When the Y–H complex (Y_Hf–Hᵢ) in ordered Hf₀.₅Zr₀.₅O₂ (space group Pc) (polar orthorhombic phase, Hf and Zr in alternate (001) planes, charge +1, spin 1/2, about C1 symmetry) is calculated with r2SCAN on HSE06 geometries, the total spin population on the H atoms is 0.00 electrons, the total spin population on the Hf atoms is -0.01 electrons, the total spin population on the O atoms is 1.04 electrons, the total spin population on the Y atoms is 0.00 electrons and the total spin population on the Zr atoms is -0.03 electrons.

When the S–H complex (S_O–Hᵢ) in monoclinic HfO₂ (space group P2₁/c) (charge 0, spin 1/2, on the O site with 3 Hf at a mean 2.08 Å, about C1 symmetry) is calculated with PBEsol on HSE06 geometries (remark: this charge is never the stable one), the total spin population on the H atoms is 0.34 electrons, the total spin population on the Hf atoms is 0.17 electrons, the total spin population on the O atoms is 0.21 electrons and the total spin population on the S atoms is 0.29 electrons.

We ran r2SCAN on HSE06 geometries on the Ti–H complex (Ti_Mg–Hᵢ) in rocksalt MgO (charge -1, spin 1, about C3v symmetry) and found that its total spin population on the H atoms is 0.05 electrons, its total spin population on the Mg atoms is 0.08 electrons, its total spin population on the O atoms is 0.25 electrons and its total spin population on the Ti atoms is 1.62 electrons.